With optB88-vdW//rev-vdW-DF2, we obtain for loss of one I atom from adsorbed SiI$_3$ to the surface, forming SiI$_2$* and I*, on Si-terminated TiSi$_2$ (C54) (111) (remark: not checked against measurements) a reaction energy (each species adsorbed separately) of -0.17 eV.
Calculations on the etch step (*Si)2(*SiCl)SiCl → the surface without it + SiCl2(g) (SiCl2 leaving, with its neighbour's Cl) on Si(100)-(2×1):Cl with one Cl on each dimer atom (in-plane supercell area: 1.18 nm2) with r2SCAN+rVV10 (remark: this method missed its lab check on desorption; for the first to leave a perfect terrace; other bonds change too) yield a reaction energy (to the separated products) of 5.61 eV and a desorption energy of the gaseous product of 0.60 eV.
Calculations on the reaction [C8H17S]* + MoCl5 → Cl* + [C8H17S]MoCl4* at a full inhibitor layer of 1-octanethiol (bound by OctSH → C8H17S* + ½ H2; 5.9 per nm²) on bare Mo(110) surface (1.54 nm² periodic slab model) with optB88-vdW//r2SCAN+rVV10 (remark: not checked against measurements) yield a reaction energy (from the separated reactants to the separated products) of 2.02 eV.
With ωB97M-V//r2SCAN+rVV10, we obtain for the reaction O-H* + AlCl3 → O-AlCl2* + HCl (first ligand exchange) on amorphous HfO$_2$ with 6.7×10¹⁴ OH/cm² (1.19 nm² simulation cell) (remark: not checked against measurements; one patch of a glass that a learned potential made) a reaction energy (from the separated reactants to the separated products) of -1.74 eV, a reaction energy (from the separated reactants to the separated products, at the best site found) of -1.97 eV, a reaction energy (from the separated reactants to the adsorbed products, before desorption) of -2.16 eV and a desorption energy of the gaseous product of 0.41 eV.
With rev-vdW-DF2, we obtain for SiCH2CHCH2_ad → CH2CHCH2_ad + Si_ad on Si-terminated CoSi2 (111) (remark: not checked against measurements) a reaction energy (each species adsorbed separately) of 0.15 eV.
With r2SCAN+rVV10, we obtain for the reaction HfCl4 → HfCl3* + Cl* on O-precovered Ru(0001) (θ = 0.25 ML, hcp hollows, 2×2 structure) (1.01 nm² periodic slab model) (remark: not checked against measurements) a reaction energy (from the separated reactants to the adsorbed products, with the surface annealed) of -2.74 eV.
Calculations on the reaction [C5H9O2]* + HfCp(NMe2)3 → NMe2* + [C5H9O2]Hf(C5H5)(NMe2)2 (HfCp(NMe2)3 = (cyclopentadienyl)tris(dimethylamido)hafnium) at a full inhibitor layer of pivalic acid (bound by tBuCOOH + OH* → C5H9O2* + H2O; 2.8 per nm²) on amorphous SiO2 with 4.1 OH per nm² (1.45 nm² cell) with HSE06-D3(BJ)//r2SCAN+rVV10 (remark: not checked against measurements; one patch of a glass that a learned potential made; the slab has a lower form) yield a reaction energy (from the separated reactants to the adsorbed products) of -1.09 eV and a reaction energy (from the separated reactants to the separated products) of -0.85 eV.
Calculations on the reaction Si-CH3 + CH3OH → Si-OCH3 + CH4 of one molecule with one Si-CH3 bond in amorphous organosilicate dielectric (SiCOH) averaging 0.67 methyl groups per silicon atom (simulated as Si$_{27}$C$_{18}$O$_{45}$H$_{54}$) (lowest identified by screening such bonds) with rev-vdW-DF2 on r2SCAN+rVV10 geometries (remark: the same calculation in r2SCAN+rVV10 missed its lab check on reaction energies; the glass is a bond-switching model) yield a reaction energy (from the free gas and the empty glass, with the by-product removed to the gas, negative if favourable) of -1.35 eV.
Calculations on the reaction O-H* + Ru(EtCp)2 → O-Ru(EtCp)* + EtCpH (Ru(EtCp)2 = bis(ethylcyclopentadienyl)ruthenium) on amorphous Si$_2$N$_2$O surface model with NH$_2$, OH and NH groups at respective areal densities of 1.7, 3.4 and 3.4 nm⁻² (1.18 nm² periodic slab model) with rev-vdW-DF2//r2SCAN+rVV10 (remark: not checked against measurements; its edge-sharing tetrahedra may be unusually reactive; one patch of a glass that a learned potential made; the slab has a lower form) yield a reaction energy (from the separated reactants to the adsorbed products) of 0.54 eV, a reaction energy (from the separated reactants to the separated products) of 2.08 eV, a reaction energy (from the separated reactants to the separated products, with the surface annealed) of 2.01 eV and a desorption energy of the gaseous product of 1.54 eV.
Calculations on Al(Me-amd)I* → AlI* + Me-amd* on the Al/Sc-terminated Al$_3$Sc(111) surface (Me-amd: N,N'-dimethylacetamidinate) with optB88-vdW//rev-vdW-DF2 (remark: this method puts whole depositions too far uphill) yield a reaction energy (each species adsorbed separately) of 0.20 eV.
With rev-vdW-DF2, we obtain for the reaction MoF6* + H* → MoF5* + HF* on Mo/N-terminated β-Mo2N(001) (remark: this method puts whole depositions too far uphill) a reaction energy (each species adsorbed separately) of -0.84 eV.
Calculations on the reaction Si-C + NH3 → Si-NH2 + H-C of one molecule with one Si-C bond in amorphous SiOCN with 11 at.% H (Si$_{40}$O$_{40}$N$_{18}$C$_{10}$H$_{14}$ model) (at one 1.89 Å bond picked for a low transition state, with the attacked Si bonded to 2 O, 1 N and 1 C, and the leaving C to 2 H and 2 Si at angles of 101°, 111° and 118° to the bond) with r2SCAN+rVV10 (remark: this method missed its lab check on reaction energies; the glass is a bond-switching model) yield a reaction energy (from the free gas and the empty glass, negative if favourable) of -1.03 eV.